Simulation summary

## Y3Mg2Pt3In [Amm2]
r²SCAN results
absorption of a small sphere in water (400 to 700 nm): 21 μm²/μm³
absorption of a small sphere in water (700 to 1350 nm): 6.8 μm²/μm³

## Fe3Co4Pt [P4/mmm]
r²SCAN results
absorption of a small sphere in water (400 to 700 nm): 13 μm²/μm³
absorption of a small sphere in water (700 to 1350 nm): 4.6 μm²/μm³

## Ni₃GeS [#26]
r²SCAN results
absorption of a small sphere in water (400 to 700 nm): 18 μm²/μm³
absorption of a small sphere in water (700 to 1350 nm): 5.3 μm²/μm³

## Cu₅Ni₅La₂ [#47]
r²SCAN results
absorption of a small sphere in water (400 to 700 nm): 18 μm²/μm³
absorption of a small sphere in water (700 to 1350 nm): 3.8 μm²/μm³